Simulation summary

formula, symmetry, system, method, remark, result
zircon-type hafnium orthosilicate, -, "B atom occupying a Si lattice site, charge +1, spin 1, about C2v symmetry, nucleus: Hf with 8 O at 2.07 to 2.46 Å, 2.46 Å from the atom with the most spin", HSE, "a lower, rearranged state exists", Voronoi spin population of the atom -0.014 electrons; spin-up minus spin-down p occupation in the atom's PAW sphere -0.001 electrons; d-projected spin magnetization within the atom's PAW sphere -0.012 electrons
(101) face of α-cristobalite (SiO2) bearing 4.9 single silanol groups per square nanometre, -, "ordered monolayer of the silanetriol C4H12O3Si (O-H* + R-Si(OH)3 → O-Si(OH)2R* + H2O, R = butyl), 4.9 molecules/nm², 2 per cell", optB88-vdW on rev-vdW-DF2 geometries, this kind of calculation missed its lab check; such changes were mostly too negative; the silanes aren't cross-linked, WF shift vs. uncoated substrate (flat-band vacuum-level step) -0.16 eV
S impurity at the (11-23) symmetric tilt boundary with [1-100] tilt axis in hexagonal close-packed Ru, -, Γ = 1/0.83 atoms/nm², r²SCAN, not checked against measurements; the host has moments that may be an artifact, "FS segregation energy with the solute in its most stable site on either fracture surface, substitutional site in bulk Ru as zero (negative = bound) -5.07 eV"
third transition state for cleavage of the Sc–N bond in the ScN cluster model Sc(OH)2(H2O)-NHSc(OH)2(H2O) by HF2⁻ in aqueous solution, -, "3 further explicit waters, etchant at 1 mol/L, a path on which the metal first binds the new group; at this point: Sc-N breaks and H transfer", B3LYP-D4/C-PCM, -, r(Sc–N_leaving) 2.940 Å; abs(ν_imag) 146 cm⁻¹
gas-phase reaction ZnEtCl → ZnHCl + C2H4, -, -, CCSD(T)//PBE0-D3(BJ), not checked against measurements, single-step barrier height in enthalpy at 298 K 216.0 kJ/mol
CuAu-ordered AlGaAs2, -, "Ru interstitial, ordered alloy", r²SCAN with HSE06 band edges, a lower state may be missing, "no-phonon line energy for electron trapping by the defect in charge state +1 1.07 eV; reorganization energy for electron capture by the q = +1 defect 0.19 eV; ⟨ħω⟩ (e⁻ capture, initial q = +1) 26 meV; lower limit of the Huang-Rhys parameter for electron capture at q = +1 7.2; classical ΔE_b for nonradiative electron capture at charge +1 1.04 eV; emission FWHM at 300 K for electron capture in charge state +1 0.24 eV"
gaseous SCl⁺, -, "triplet, cation of: sulfur monochloride", ωB97M-V//ωB97X-D3(BJ), "the singlet is spin-contaminated, so the true gap is probably about twice this", triplet-to-singlet electronic energy change 0.36 eV
Mo(110) with one threefold-site O atom per two top-layer Mo atoms (2×1 periodicity), -, "surface Mo atom (bonded to O and 10 Mo, and to C and Zn of the adsorbate; 1.0 Å below the adsorbate-free surface's top heavy atom) beside intact adsorbed ZnEt2, surface concentration Γ = 0.89 nm⁻²", r²SCAN+rVV10, "at best metastable, as a reacted form is lower", internuclear distance of the molybdenum-oxygen bond 2.09 Å; shortest Mo–Mo bond length 2.61 Å; length of the longest molybdenum–molybdenum bond 3.33 Å; Mo–C(ads) bond length 2.56 Å; Mo–Zn(ads) bond length 2.83 Å
pair of neutral Sr and In atoms in vacuum, -, "b = 0 trajectory on the lowest electronic state found, as a function of relative translational energy", scalar-relativistic ωB97M-V, not checked against measurements, distance of closest approach r_0 at E = 1 eV 2.571 Å; distance of closest approach r_0 at E = 3 eV 2.250 Å; distance of closest approach r_0 at E = 10 eV 1.877 Å; distance of closest approach r_0 at E = 30 eV 1.539 Å; distance of closest approach r_0 at E = 100 eV 1.200 Å; distance of closest approach r_0 at E = 300 eV 0.933 Å
CuAu-type BiLi, -, -, r²SCAN with spin–orbit coupling + Boltzmann transport, the same calculation in r2SCAN missed its lab check, ρ_ph along the a axis at 295 K 15.1 uOhm cm; phonon-limited electrical resistivity along c at 295 K 40.3 uOhm cm; directionally averaged electron-phonon resistivity at 295 K 19.1 uOhm cm
the gas-phase dissociative ionization e⁻ + MoCpH(CO)3 → MoCp(CO)3⁺ + H + 2 e⁻, -, -, r²SCAN-D4//ωB97X-D3(BJ), not checked against measurements, thermochemical threshold E_th(0 K) 10.25 eV
Ag, Fm-3m, "adsorbed atomic S on the (111) surface, unreconstructed, with the A step (close-packed, with a square microfacet), on the vicinal (557) surface with terraces 14.1 Å wide, one S per 8.6 Å of step, with S in the terrace's middle, in an fcc hollow, bonded to 3 Ag of the terrace", GGA-PBEsol, -, height relative to the unrelaxed terrace 1.68 Å; nearest S–Ag separation 2.41 Å
amorphous InGaZnO4 with a low mass density of 4.75 g cm⁻³, -, "O atom (bonded to 1 Ga and 2 Zn; 3.24 Å from the defect) at an O vacancy (charge +2; the missing O was bonded to 1 In, 1 Ga and 1 Zn; nearest metals Zn at 2.0 Å, In at 2.3 Å, Ga at 2.9 Å, Zn at 3.2 Å and Ga at 3.3 Å)", r²SCAN, such values missed their lab check; a learned potential made the glass, ¹⁷O quadrupolar coupling constant C_Q 4.47 MHz; electric-field-gradient (EFG) asymmetry η 0.07
rutile (titania), -, Zn atom occupying a Ti lattice site, r²SCAN, -, N_unpaired (q = +1) 1; N_unpaired (q = 0) 0.0; N_unpaired (q = -2) 0.0
"aqueous conversion of [In(C3H5NO2S)(H2O)4]⁺ (distorted octahedral, singlet, ligand bound by 1 amine N and 1 thiol S) to [In(C3H5NO2S)(H2O)5]⁺ (pentagonal bipyramidal, singlet, ligand bound by 1 amine N and 1 thiol S)", -, "balanced by liquid water; ligand, in any protonation state: L-cysteinate", PBE0-D3(BJ)/SMD//B3LYP-D4 with no outer waters, not checked against measurements, standard Gibbs free energy change at 25 °C 29.3 kJ/mol
clean Cu2O(111) surface, -, "ordered monolayer of the phosphonic acid C7H9O3P (R-PO(OH)2 → RPO3H* + H*, R = benzyl, H* on a surface anion)", r²SCAN+rVV10 on rev-vdW-DF2 geometries, "not checked against measurements; a non-stoichiometric surface may be more stable; a small difference, which magnifies errors; at one density or more, not every molecule is bonded to the surface; at one density or more, protons moved, so the layer isn't quite the equation's product; at one density or more, includes a rearrangement of the surface", "ΔE per added molecule (3.23 → 4.84 molecules/nm², ΔE < 0 favorable) -1.6 eV"
chlorine-passivated silicon (001) surface with 2×1 periodicity, -, "reaction SiH3(g) + Cl* → SiH3Cl(g) (abstraction by a radical) at a surface Ge atom next to Si, in-plane supercell area 2.36 nm²", rev-vdW-DF2//r²SCAN+rVV10, not checked against measurements, "ΔE_rxn from the separated reactants to the separated products -1.03 eV; E(adsorbed products) − E(separated reactants), before desorption -1.30 eV; product desorption energy 0.27 eV"
amorphous HfO2 with 6.7 OH/nm², -, "reaction OH* + toluidine → C7H8N* + H2O (toluidine = p-toluidine), 10 Pa gas pressure, 1.19 nm² cell", transition-state theory on r²SCAN+rVV10, this method missed its lab check on sticking probabilities; one patch of a glass that a learned potential made; with estimated vibrations, Arrhenius activation energy for reaction from the adsorbed state (250 °C) 0.99 eV; log10(A / s⁻¹) for the reaction from the adsorbed state at 250 °C 12.8; decadic logarithm of the rate coefficient in s⁻¹ for reaction out of the adsorbed state at 250 °C 3.3; log10 of the reactive sticking probability at 250 °C -7.3
reconstructed clean β-Ga2O3(010) surface after adsorption of 10.2 H/nm², -, 1.37 nm² slab cell, r²SCAN+rVV10, "a rebuilt layer, which a real surface needn't reach", number of cleaved back bonds in the supercell 14
the aqueous cleavage of the Si-N bond of Si(NH2)3-NH2 (a cluster model of silicon nitride) by two HF, -, "3 further explicit waters, etchant at 1 mol/L, its parts already together, associative path", DLPNO-CCSD(T)/CBS//B3LYP-D4 plus ωB97M-V/SMD solvation, this method missed its lab check, "ΔG of the reactant complex vs. separated reactants (25 °C) -12.2 kJ/mol; ΔG_TS1 relative to the sum of the isolated reactants (Si–F bond making, T = 25 °C) 3.2 kJ/mol; G(first intermediate, adduct) − G(separated reactants) at 25 °C -50.1 kJ/mol; Gibbs free energy of TS2 (2 H transfers) relative to the separated reactants at 25 °C -42.3 kJ/mol; relative Gibbs energy of the adduct INT2 (25 °C, separated reactants as zero) -89.8 kJ/mol; G_rel of the 3rd TS (Si-N bond-breaking step, T = 25 °C, zero at isolated reactants) -45.7 kJ/mol"
bimolecular gas-phase addition step BCl3 + MoOCl4 → Mo(BCl2O)Cl5, -, -, ωB97M-V//ωB97X-D3(BJ), not checked against measurements, H(products) − H(reactants) at 298 K 48.2 kJ/mol; ΔG_r at 1 bar and 100 °C 105.1 kJ/mol; ΔG_r at 1 bar and 200 °C 121.8 kJ/mol; ΔG_r at 1 bar and 300 °C 138.6 kJ/mol; ΔG_r at 1 bar and 400 °C 155.4 kJ/mol
gas-phase dissociative electron attachment e⁻ + MgCp2 → MgCp⁻ + Cp, -, -, ωB97M-V//ωB97X-D3(BJ), not checked against measurements, thermochemical threshold E_th(0 K) 2.48 eV
[TiO(C3H4O4)(H2O)4]²⁺(aq), -, "distorted octahedral, singlet, ligand bound by 1 carboxyl O, protonated at carboxyl O ×2; ligand, in any protonation state: malonate", B3LYP-D4/C-PCM with no outer waters, -, bond distance between the titanium centre and the carboxyl O donor atom 2.364 Å; titanium–oxo bond distance 1.611 Å; minimum Ti–O(H2O) bond distance 2.062 Å; Ti–H2O bond length (max) 2.094 Å
Rh-Rh contact between fcc (111) faces with interfacial S at 7.1 at/nm², -, "listed from the bottom up, close-packed rows parallel, the two leads twinned", RPBE, the same calculation in r2SCAN missed its lab check; an idealized interface; the parted faces rebuild, smallest work of separation among the possible fracture planes 1.70 J/m²
"one Cu atom on suspended single-layer 1T-PtSe2 with a closest-spaced pair of V_Se, one per face", -, -, HSE06+rVV10 on r²SCAN+rVV10 geometries, the same calculation in r2SCAN+rVV10 missed its lab check, "binding energy at the global-minimum site with respect to the free atom, positive if bound 3.65 eV; ΔE at the most stable site, relative to an adatom on the defect-free sheet -1.94 eV"
amorphous In-Zn oxide (In:Zn = 1:2), -, "Zn atom (bonded to 4 O; to 5 O without the defect; 3.96 Å from the defect) at an O vacancy holding one H (charge +1; as H on metal; the missing O was bonded to 1 In and 3 Zn; nearest metals Zn at 1.6 Å, Zn at 2.3 Å, In at 2.3 Å, Zn at 2.9 Å and Zn at 3.6 Å)", r²SCAN, such values missed their lab check; a learned potential made the glass; includes a lasting rearrangement of the glass, electric quadrupole interaction constant C_Q(⁶⁷Zn) 16.6 MHz; electric-field-gradient (EFG) asymmetry η 0.65
amorphous Al2O3 with 7.2 OH per nm², -, "tetrakis(dimethylamido)titanium adsorbed, 1.11 nm² cell", r²SCAN+rVV10, not checked against measurements; one patch of a glass that a learned potential made; the slab has a lower form, molecular adsorption energy (negative if bound) -1.61 eV
cubic Ta (tantalum metal), "Im-3m, no. 229", [100] compression with full transverse and shear relaxation, r²SCAN, -, d_min(Ta–Ta) at peak stress (neighbor pairs of the unstrained lattice) 2.86 Å; maximum Ta-Ta distance at maximum stress among pairs that are neighbors at zero strain 3.38 Å
Cu(111) (clean surface), -, "reaction [C2F3O2]* + Ru(tmm)(CO)3 → [C2F3O2]Ru(tmm)(CO)2* + CO (Ru(tmm)(CO)3 = tricarbonyl(trimethylenemethane)ruthenium) at a full inhibitor layer of CF3COOH (bound by CF3COOH → C2O2F3* + ½ H2; 6.1 per nm²), 10 Pa gas pressure, 1.48 nm² cell", transition-state theory on optB88-vdW//r²SCAN+rVV10, not checked against measurements; a higher saddle may lie on the way; a spectator ligand has slipped on or left its metal; with estimated vibrations, Arrhenius activation energy for reaction from the adsorbed state (250 °C) 2.41 eV; decadic logarithm of the rate coefficient in s⁻¹ for reaction out of the adsorbed state at 250 °C -10.1; log10 of the backward rate constant (s⁻¹) at 250 °C 10.1; log10 of the reactive sticking probability at 250 °C -24.6
gas-phase dissociative electron attachment e⁻ + Ni(dmap)2 → Ni(dmap) + dmap⁻, -, dmap: 1-dimethylamino-2-propoxo, ωB97M-V//ωB97X-D3(BJ), not checked against measurements, thermochemical threshold E_th(0 K) 2.71 eV
pair of neutral Be and S atoms in vacuum, -, "lowest electronic state found, unrestricted calculation", scalar-relativistic r²SCAN, -, expectation value of the total spin-squared operator S² at r = 0.3 Å 0.00; expectation value of the total spin-squared operator S² at r = 0.35 Å 0.00; expectation value of the total spin-squared operator S² at r = 0.4 Å 0.00; expectation value of the total spin-squared operator S² at r = 0.45 Å 0.00; expectation value of the total spin-squared operator S² at r = 0.5 Å 0.00; expectation value of the total spin-squared operator S² at r = 0.6 Å 0.00
orthorhombic TiSi2 (titanium disilicide), "Cmcm, no. 63", Al atom occupying a Ti lattice site, r²SCAN, -, "ΔV_rel, 216-site supercell 2.7 Å3; distance from the point-defect atom to the closest silicon atom 2.59 Å; net atomic charge of the Al defect atom from Bader analysis 2.09 e"